vitreous TiSi₂O₆, one Ar atom, at rest in the lowest-energy site of one cell, centered 3.08 Å from the nearest atom of the pristine glass, shortest contact Ar–O 3.13 Å
functional: r2SCAN+rVV10
remark: a learned potential made the glass
highest harmonic vibrational wavenumber of the guest in the rigid glass: 90 1/cm
2nd highest harmonic frequency from the guest-only partial Hessian: 50 1/cm
ω_harm of the guest (3rd highest mode, fixed host): 30 1/cm

vitreous GeS₂, one Kr atom, at rest in the lowest-energy site of one cell, centered 3.81 Å from the nearest atom of the pristine glass, shortest contact Kr–S 3.82 Å
functional: r2SCAN+rVV10
remark: a learned potential made the glass
highest harmonic vibrational wavenumber of the guest in the rigid glass: 40 1/cm
2nd highest harmonic frequency from the guest-only partial Hessian: 30 1/cm
ω_harm of the guest (3rd highest mode, fixed host): 30 1/cm

vitreous Na₂Si₂O₅, one Ar atom, at rest in the lowest-energy site of one cell, centered 2.26 Å from the nearest atom of the pristine glass, shortest contact Ar–Na 2.73 Å
functional: r2SCAN+rVV10
remark: a learned potential made the glass; bonds of the glass change
highest harmonic vibrational wavenumber of the guest in the rigid glass: 150 1/cm
2nd highest harmonic frequency from the guest-only partial Hessian: 100 1/cm
ω_harm of the guest (3rd highest mode, fixed host): 50 1/cm

vitreous HfAl₂O₅, one triplet O2 molecule, at rest in the lowest-energy site of one cell, centered 1.35 Å from the nearest atom of the pristine glass, shortest contact O–Al 2.11 Å
functional: r2SCAN+rVV10
remark: a learned potential made the glass; bonds of the glass change; the search can miss sites where the gas takes an electron or reacts
highest harmonic vibrational wavenumber of the guest in the rigid glass: 1500 1/cm
2nd highest harmonic frequency from the guest-only partial Hessian: 350 1/cm
ω_harm of the guest (3rd highest mode, fixed host): 230 1/cm
guest harm. vib. freq. (4th highest, glass fixed): 200 1/cm
guest harm. vib. freq. (5th highest, glass fixed): 150 1/cm
guest harm. vib. freq. (6th highest, glass fixed): 130 1/cm